When ZnSe (F-43m) with As on 6.25% of the Se sites (1.4×10²¹ cm⁻³) (periodic array of neutral dopants, at the undoped r2SCAN lattice, no spin-orbit coupling) is calculated with HSE06 on r2SCAN geometries (remark: not checked against measurements), the energy shift upon doping of the lowest component of the split valence band maximum is -0.497 eV, the lowest-sublevel spectral weight of the split valence band edge E_v is 17 %, the valence band edge shift due to doping (second split component from the bottom) is 0.315 eV and the second-lowest-sublevel spectral weight of the split valence band edge E_v is 81 %.
We ran TASK on r2SCAN geometries on β-Ga2O3 (C2/m) with Ti on 1.67% of the Ga sites (6.3×10²⁰ cm⁻³) (periodic array of neutral dopants, site beside 6 O, at the undoped r2SCAN lattice, no spin-orbit coupling) (remark: not checked against measurements) and found that its cell volume times rms matrix element of the dopant potential between conduction states separated by 0.56 Å⁻¹ and lying 0.92 eV from the band edge is 45 eV Å³.
We ran r2SCAN-D4//ωB97X-D3(BJ) on the reactant complex of the gas-phase oxidative addition Ir(hfac)(CO)2 + N2H4 → Ir(hfac)(NH2)2(CO)2 (singlet; hfac: hexafluoroacetylacetonate) (remark: not checked against measurements) and found that its H(298 K) − ΣH(free reactants, 298 K) is -34.7 kJ mol⁻¹.
We ran PBE0-D3(BJ) on the gas-phase reaction TaCl4(NHMe) → TaHCl4 + HN=CH2 (remark: not checked against measurements; the saddle lies below the separated products) and found that its one-step entropy change on activation at 298 K and 1 bar is -10 J/(mol K).
We ran DFT (r2SCAN) on a complex of Al-site Hf and a H interstitial in corundum (alumina) (N↑ − N↓ equivalent to 0 μB at q = +2 and 1 μB at q = +1, higher-lying local minimum at q = +2) (remark: one charge is never the lowest (negative U); the pair isn't bound at some charges; this method missed its lab check) and found that its trap level E_t − E_v (+/2+) is 4.03 eV and its trap depth E_c − E_t (+/2+) is 3.12 eV.
We ran DFT (r2SCAN) on an O atom (bonded to 2 Ga and 1 Zn; 3.19 Å from the defect) at an O vacancy (charge 0; the missing O was bonded to 2 Ga and 1 Zn; nearest metals Ga at 1.6 Å, Zn at 1.8 Å, Ga at 2.3 Å, Ga at 2.5 Å and Zn at 3.4 Å) in amorphous Ga-Zn mixed oxide with a molar Ga-to-Zn ratio of 2:1 (remark: not checked against measurements; a learned potential made the glass; with the core hole its sign may differ) and found that its initial-state O 1s core-level shift (CLS) from the mean O binding energy in the defect-free film is -0.03 eV and its defect-induced initial-state shift in the O 1s binding energy of the same atom is 0.21 eV.
We ran harmonic transition-state theory on optB88-vdW//rev-vdW-DF2 on *(CH3)3CNH2 → *(CH3)3CNH + *H on CH2CHCHCH2*-precovered Mo(110), 1.8 CH2CHCHCH2* nm⁻² (slab cell with a surface area of 1.12 nm²) (remark: the same calculation in rev-vdW-DF2 missed its lab check on clean surfaces' barriers; the layer has a lower arrangement that the search missed; any barrier to entering the layer is left out; may be too fast, as any rise to the separated fragments isn't counted) and found that its log10 of the reactive sticking coefficient at 300 °C, neglecting site blocking by the layer is 0.0.
We ran DD-r2SCAN + one-dimensional multiphonon theory with HSE06 coupling on a complex of N at a substitutional site and an O interstitial in diamond cubic silicon in Fd-3m, #227 (spin magnetic moments of 1 and 0 μB in charge states 0 and -1, respectively) (remark: from an extrapolated curve; other routes probably dominate; such values missed their lab check badly, and real capture can be far faster) and found that its hole capture cross section by direct multiphonon emission at 300 K for the defect in charge state -1 is 4.6e-19 cm².
We ran ωB97M-V/C-PCM//B3LYP-D4 on the aqueous reaction HOCl + Ge(OH)3(SiH3) → HCl + Ge(OH)3(OSiH3) (undissociated molecules at 1 mol/L in pure water, no explicit solvent) (remark: checked against only a few measurements) and found that its G(products) − G(reactants) at 25 °C is -365.8 kJ mol⁻¹.
We ran PW6B95-D3(BJ)//ωB97X-D3(BJ) on the gas-phase proton-transfer reaction Sn(CH3)F3 + HF → SnF4 + CH4 and found that its molar reaction enthalpy Δ_rH at T = 298 K is -17.8 kJ mol⁻¹.
When the reaction O-AlEt2* + H2O → O-AlEt(OH)* + C2H6 (co-reactant's ligand exchange; following O-H* + AlEt3 → O-AlEt2* + C2H6; the grafted Al is bonded to one O and one OH of the surface) on amorphous Ta2O5 with an areal OH density of 4.7 groups/nm² (in-plane supercell area 1.27 nm²) is calculated with RPBE//r2SCAN+rVV10 (remark: not checked against measurements; one patch of a glass that a learned potential made), the adsorption energy before reaction (negative if bound) is -0.23 eV, the net reaction energy including product desorption, from separated reactants to separated products is -1.64 eV, the reaction energy ΔE, separated reactants → adsorbed products (before desorption) is -1.38 eV and the energy of desorption of the gaseous product is -0.26 eV.
When an ordered monolayer of the carboxylic acid C7H6O2 (R-COOH → RCOO* + H*, R = phenyl, H* on a surface anion) on pristine RuO2(110) is calculated with rev-vdW-DF2 (remark: not checked against measurements; r2SCAN+rVV10's magnetism here may be an artefact; a small difference, which magnifies errors; at one density or more, without spin, though the layer may be magnetic), the differential reaction energy per molecule from 2.55 to 3.40 molecules/nm² (negative = favorable) is -1.6 eV.
We ran r2SCAN + harmonic transition-state theory on V_O near the a-Al2O3/a-SiO2 interface (0.5 Å into the amorphous SiO2 from interface 1, total charge +2, reaction: H in the O vacancy + H on a nearby anion → the vacancy + H2) (remark: one path at one site in one model; an end point may not be fully relaxed; the products have a lower arrangement; only H's modes are counted; no tunnelling; not checked against measurements) and found that its k_H/k_D for the reverse reaction at 125 °C is 1.6 and its k_H/k_D for the reverse reaction at 400 °C is 1.8.
We ran r2SCAN+rVV10//rev-vdW-DF2 on the reaction Cu(P(CH3)3)Cp(g) + 1/6 (CH3)3CNH2(g) → Cu(s) + CpH(g) + P(CH3)3(g) + 1/6 CH3CCH(g) + 1/6 HCN(g) (remark: this method missed its lab check, putting depositions too far uphill) and found that its ΔE_rxn (electronic) is 0.68 eV, its reaction Gibbs energy at 200 °C with all gaseous species at partial pressures of 1 bar is -0.20 eV, its reaction Gibbs energy at 300 °C with all gaseous species at partial pressures of 1 bar is -0.36 eV and its reaction Gibbs energy at 400 °C with all gaseous species at partial pressures of 1 bar is -0.52 eV.
When the nitrogen–vacancy centre in cubic diamond (carbon) (spin magnetic moments of 2 and 1 μB in charge states -1 and -2, respectively) is calculated with DD-r2SCAN (remark: from an extrapolated curve; such barriers missed their lab check, and real ones can be far lower), the classical electron capture barrier at charge -1 from the configuration coordinate diagram is 0.32 eV.
We ran hybrid DFT (HSE06) on substitutional In on the Al site near the amorphous Al2O3/bixbyite In2O3(001) interface (at a depth of 0.9 Å in amorphous Al2O3 from interface 1, 4-fold coordinated by O) (remark: one site in one model; shallow levels aren't counted) and found that its most stable charge state from the valence-band maximum to the conduction-band minimum of bixbyite In2O3 is 0.00 e.
When antisite P on the Ga sublattice in zinc-blende gallium phosphide (charge -1, spin 1/2, about C3v symmetry, nucleus: Ga with 4 P at 2.35 to 2.37 Å, 3.11 Å from the atom with the most spin, mean of 3 alike) is calculated with hybrid DFT (HSE06), the Voronoi spin population of the atom is 0.005 electrons, the l = 0 projected spin population in the atom's PAW sphere is -0.002 electrons, the spin-up minus spin-down p occupation in the atom's PAW sphere is -0.005 electrons and the N_d↑ − N_d↓ in the atom's PAW sphere is 0.006 electrons.
When the reaction Ni(tmeda)Cl2* → Ni(tmeda)Cl* + Cl* on Ni/Si-terminated NiSi(111) precovered with 2.6 Si per nm² (1.54 nm² cell, tmeda: tetramethylethylenediamine) is calculated with rev-vdW-DF2 (remark: the surface itself rearranges; further bonds break past the saddle), the Ni-Cl bond length in the transition state (breaking bond) is 3.08 Å, the magnitude of the imaginary frequency at the transition state in the rigid-slab approximation is 59 1/cm, the transition-state net Bader charge of the adsorbate is -0.82 e and the ZPE difference between transition state and initial state is 0.00 eV.
When a complex of La-site Al and the O vacancy in hexagonal lanthanum oxide (charge -2, spin 1, on the O site with 4 La at a mean 2.39 Å, about C1 symmetry, nucleus: La with 6 O at 2.35 to 2.84 Å, 3.83 Å from the atom with the most spin) is calculated with hybrid DFT (HSE06) (remark: the ground state is unsure; probably depends on the cell's size), the Voronoi spin population of the atom is 0.137 electrons, the l = 0 projected spin population in the atom's PAW sphere is 0.002 electrons, the spin-up minus spin-down p occupation in the atom's PAW sphere is 0.004 electrons, the N_d↑ − N_d↓ in the atom's PAW sphere is 0.051 electrons and the f-orbital spin population in the atom's PAW sphere is 0.007 electrons.
We ran LAK on r2SCAN geometries on an O atom (bonded to 3 In and 1 Zn; 2.87 Å from the defect) at an O vacancy (charge 0; the missing O was bonded to 2 Ga and 1 Zn; nearest metals Ga at 1.3 Å, Zn at 1.9 Å, Ga at 2.7 Å, Zn at 2.8 Å and In at 3.4 Å) in amorphous In-Ga-Zn oxide (In:Ga:Zn = 2:1:2) (remark: such values missed their lab check; a learned potential made the glass; includes a lasting rearrangement of the glass; the sign means little, as η is near 1) and found that its ¹⁷O quadrupole coupling C_Q (eQV_zz/h) is 1.81 MHz.
When the first transition state in the aqueous cleavage of the Ge-O bond of Ge(GeH3)2(OH)-OGeH3 (a cluster model of germanium's native oxide) by H2O2 (keeping its O-O bond) (3 further explicit waters, etchant at 1 mol/L, associative path; at this point: Ge-O forms and 2 H transfers) is calculated with B3LYP-D4/C-PCM, the length of the Ge–O bond to the leaving group is 1.875 Å, the magnitude of the imaginary frequency ν‡ is 774 1/cm, the bond-forming Ge–O distance is 2.178 Å and the forming bond–leaving group bond angle is 80 °.
When the short-circuited Cr/PbZr0.5Ti0.5O3/Cr heterostructure (tetragonal P4mm film, all layers (001)-oriented) (16 cation planes thick, ending in (Zr,Ti)O2 below and PbO above, ordered alloy, bcc Cr strained to fit the film, abrupt single-domain model) is calculated with RPBE on r2SCAN+rVV10 geometries (remark: not checked against measurements; an energy is sensitive to spin), the energy of the up-polarized state relative to the down-polarized state is -0.11 J/m2.
When a surface Ti atom (bonded to 5 N, and to F and W of the adsorbate; 0.1 Å above the adsorbate-free surface's top heavy atom; one of 2 alike) beside the adsorbed product of the step WF5* → WF4* + F* (earlier: WF6 dissociates at its bond to F) on clean TiN(100) surface (surface coverage 0.86 nm⁻²) is calculated with r2SCAN ΔSCF on r2SCAN+rVV10 geometries (remark: its lab check passed, but had no case like this; the product may have lower forms), the E_B(Ti 2p3/2) − E_B(substrate Ti 2p3/2) is 0.04 eV, the Ti 2p3/2 initial-state shift vs. the substrate line is -0.08 eV and the final-state contribution to the Ti 2p3/2 core-level shift relative to the substrate peak is 0.12 eV.
We ran rev-vdW-DF2 on the surface step AlCl2* + CuI* → AlCl2I* + Cu* on the Al/Cu-terminated (001) surface of η2-CuAl, indexed with b < c < a (remark: this method missed its lab check; the saddle is only one stage's, and another may be higher; DFT didn't follow the whole path) and found that its activation energy E_a (reference: reactants adsorbed separately) is 0.41 eV.
We ran LAK with a full core hole on r2SCAN geometries on an O atom (neighbours Ga at 1.89 Å (which has 4 O), Zn at 2.02 Å (4 O), In at 2.27 Å (6 O), In at 2.35 Å (6 O)) in amorphous In-Ga-Zn oxide (In:Ga:Zn = 2:1:1) (defect-free, quenched sample 6, 1 eV broadening, energy scale calibrated to ZnO's measured peak) (remark: such values missed their lab check; a learned potential made the glass) and found that its oxygen K-edge XAS onset (0.25 Mb cross-section threshold) is 531.90 eV, its centre of gravity of the oxygen K-edge X-ray absorption spectrum over 528–548 eV is 538.44 eV, its O K-edge XAS peak position (1st of 2 peaks) is 534.4 eV and its O K-edge absorption peak energy (2nd of 2 peaks) is 538.9 eV.
When one O atom on free-standing monolayer h-BN with a single B vacancy whose 3 rim atoms are replaced by O (at the top of the permeation barrier) is calculated with r2SCAN+rVV10 (remark: bonds of the sheet break open; changing places with one of the sheet's atoms may be far easier), the vertical distance from the central plane of the sheet is 0.18 Å, the q_Bader(O) is -1.02 e, the μ_O (PAW sphere) is 0.00 μ_B, the distance d(O–B) from the guest O to the sheet's closest B is 1.33 Å, the distance d(O–N) from the guest O to the sheet's closest N is 1.40 Å and the max. atomic displacement (sheet) is 1.57 Å.
When an O atom (bonded to 2 In and 2 Zn; 3.98 Å from the defect) at interstitial H (charge +1; as a hydroxyl; nearest metals Zn at 2.4 Å, Zn at 2.5 Å, Zn at 2.5 Å, In at 2.8 Å and Zn at 2.9 Å) in amorphous In-Zn oxide (In:Zn = 2:1) is calculated with DFT (r2SCAN) (remark: not checked against measurements; a learned potential made the glass; without the cell's charged background, about 0.2 eV higher per unit of positive charge; with the core hole its sign may differ), the initial-state O 1s core-level shift (CLS) from the mean O binding energy in the defect-free film is 0.42 eV and the defect-induced initial-state shift in the O 1s binding energy of the same atom is 0.17 eV.
When Ga-site Ir in wurtzite gallium nitride (net charge 0, S = 1 spin state, roughly Cs-symmetric) is calculated with DD-PBE0 on HSE06 geometries, the total gallium spin population is 0.13 electrons, the total iridium spin population is 1.22 electrons and the total nitrogen spin population is 0.65 electrons.
We ran ωB97M-V/SMD//B3LYP-D4 on aqueous Si–N hydrolysis of the SiF3-N(SiH3)2 cluster model of SiN_x with water as the attacking species (microsolvated with 1 extra H2O, in neat H2O, associative (via adduct)) (remark: this method missed its lab check; the change with temperature is unreliable; ωB97M-V's Si-N barriers are far below those from measured etch rates) and found that its Gibbs free energy barrier at 80 °C (largest rise from the reactants or any preceding minimum) is 71.8 kJ mol⁻¹, its log10 of the reaction rate per bond in 1/s from the Eyring equation for pure water at 80 °C is 2.2, its Gibbs free energy barrier at 160 °C (largest rise from the reactants or any preceding minimum) is 86.0 kJ mol⁻¹ and its log10 of the reaction rate per bond in 1/s from the Eyring equation for pure water at 160 °C is 2.6.
When the SrMoO3(001)/PbTiO3(001)/SrRuO3(001) stack, listed top to bottom, with both electrodes SrO-terminated and tetragonal P4mm PbTiO3, short-circuited (17 cation planes thick, ending in TiO2, cubic perovskite SrRuO3 and cubic perovskite SrMoO3 strained to fit the film, abrupt single-domain model, polarized away from the top interface, reached by spontaneous reversal from the opposite polarity, planes counted from the interface that the polarization points away from) is calculated with r2SCAN+rVV10 (remark: not checked against measurements), the LDOS at E_F (cation plane 13) is 0.092 per eV per cation, the LDOS at E_F (cation plane 14) is 0.0027 per eV per cation, the LDOS at E_F (cation plane 15) is 0.33 per eV per cation, the LDOS at E_F (cation plane 16) is 0.0046 per eV per cation and the LDOS at E_F (cation plane 17) is 0.29 per eV per cation.
When the reaction Pd(OCH3)* + Cl* + CH3OH(g) → Pd(OCH3)2* + HCl(g) at a top Pd atom (originally bonded to 4 Cl) on (110) facet of α-PdCl2 (1.55 nm² slab cell) is calculated with rev-vdW-DF2//r2SCAN+rVV10 (remark: not checked against measurements), the ligand-uptake reaction energy is 0.70 eV.
We ran r2SCAN+rVV10 on indium and gadolinium co-doped zinc blende AlN, 12.5 at.% In and 12.5 at.% Gd on the cation sublattice (no applied stress, one SQS realization with cell contents Al36In6Gd6N48) and found that its average volume per cation is 23.63 Å^3.